First-principles data

formula, system, theory, remark, diagonal component of the surface stress tensor along the 5.06 Å cell edge (tension positive) [N/m], surface stress τ transverse to the 5.06 Å unit-cell edge (τ > 0 tensile) [N/m], "absolute off-diagonal component of the surface stress tensor, with one axis along the 5.06 Å cell edge [N/m]"
"antipolar o-Hf0.5Zr0.5O2 (100) film (Pbca, freestanding, 6 cation layers thick)", "orientation referred to a 10.0 Å × 5.2 Å × 5.1 Å cell, cation planes alternately Hf and Zr, 2 surface O per 27 Å² on each face replaced with 2 F apiece", r²SCAN+rVV10, not checked against measurements, 1.26, 2.20, 0.00